Q: What does DD-PBE0 on HSE06 geometries give for F_O-F_O in quartz (O2Si) in P3221, trigonal (charge -1, spin 1/2, about C1 symmetry, nucleus: F with 1 Si at 1.58 Å, part of the defect, 3.09 Å from the atom with the most spin) (remark: this charge is never the stable one)?
A: The isotropic ¹⁹F hyperfine coupling a is -0.57 MHz, the axial ¹⁹F hyperfine coupling b (A∥ = a + 2b) is 0.99 MHz and the net spin on the atom (in its Voronoi cell) is 0.000 electrons.

Q: What does HSE give for the point defect F_O in α-Al2O3 (charge 0, spin 1/2, about C2 symmetry, nucleus: F with 2 Al at 1.78 Å, part of the defect, 2.5 Å from the atom with the most spin) (remark: this charge is never the stable one; in a test radical the isotropic part was over 25% off the all-electron value)?
A: The isotropic ¹⁹F hyperfine coupling a is 2107 MHz and the axial ¹⁹F hyperfine coupling b (A∥ = a + 2b) is 128 MHz.

Task: estimate the HSE result for As_Si-F_i in diamond cubic Si in Fd-3m, cubic (charge +1, spin 1/2, about Cs symmetry, nucleus: F with 2 Si at 1.73 to 1.84 Å, part of the defect, 1.84 Å from the atom with the most spin) (remark: this charge is never the stable one; probably depends on the cell's size; rough, as it's sensitive to the k-mesh; in a test radical the isotropic part was over 25% off the all-electron value).
Answer: isotropic ¹⁹F hyperfine coupling a 245 MHz and axial ¹⁹F hyperfine coupling b (A∥ = a + 2b) 6.64 MHz

Task: estimate the DD-PBE0 on HSE06 geometries result for F on C's site in 3C-SiC in F-43m (3C polytype, charge +2, spin 1/2, about C3v symmetry, nucleus: F with 1 Si at 1.82 Å, part of the defect, 2.35 Å from the atom with the most spin) (remark: probably depends on the cell's size).
Answer: isotropic ¹⁹F hyperfine coupling a 1050 MHz, axial ¹⁹F hyperfine coupling b (A∥ = a + 2b) 4.81 MHz and net spin on the atom (in its Voronoi cell) 0.047 electrons

Q: What does r2SCAN on HSE06 geometries give for F_O-F_i in bixbyite In2O3 (charge +1, spin 1/2, about C1 symmetry, nucleus: F with 3 In at 2.16 to 2.31 Å, 1 O at 2.39 Å and 1 F at 2.41 Å, part of the defect, 2.39 Å from the atom with the most spin) (remark: in a test radical the isotropic part was over 25% off the all-electron value)?
A: The isotropic ¹⁹F hyperfine coupling a is 24.8 MHz and the axial ¹⁹F hyperfine coupling b (A∥ = a + 2b) is 68.0 MHz.

Q: What does r2SCAN on HSE06 geometries give for F on O's site next to a vacancy of O in monoclinic HfO2 in P21/c (charge -2, spin 1/2, on the O site with 4 Hf at a mean 2.20 Å and the O site with 3 Hf at a mean 2.08 Å, about C1 symmetry, nucleus: F with 3 Hf at 2.11 to 2.25 Å, part of the defect, 3.77 Å from the atom with the most spin) (remark: in a test radical the isotropic part was over 25% off the all-electron value)?
A: The isotropic ¹⁹F hyperfine coupling a is 6.04 MHz and the axial ¹⁹F hyperfine coupling b (A∥ = a + 2b) is -1.66 MHz.

Q: What does HSE give for the point defect F_i in GaInO4Zn in P2/m, monoclinic (Ga and Zn ordered in rows, charge +2, spin 3/2, about Cs symmetry, nucleus: F with 1 Ga at 1.92 Å and 2 Zn at 1.99 to 2.00 Å, part of the defect, 4.45 Å from the atom with the most spin) (remark: in a test radical the isotropic part was over 25% off the all-electron value)?
A: The isotropic ¹⁹F hyperfine coupling a is 16.5 MHz and the axial ¹⁹F hyperfine coupling b (A∥ = a + 2b) is -14.0 MHz.

Task: estimate the HSE result for F_O-V_Ga in monoclinic Ga2O3 (charge +1, spin 3/2, on the Ga site with 4 O at a mean 1.84 Å and the O site with 3 Ga at a mean 1.91 Å, about Cs symmetry, nucleus: F with 2 Ga at 1.96 Å, part of the defect, 3.06 Å from the atom with the most spin) (remark: the ground state is unsure; in a test radical the isotropic part was over 25% off the all-electron value).
Answer: isotropic ¹⁹F hyperfine coupling a 0.08 MHz and axial ¹⁹F hyperfine coupling b (A∥ = a + 2b) 2.46 MHz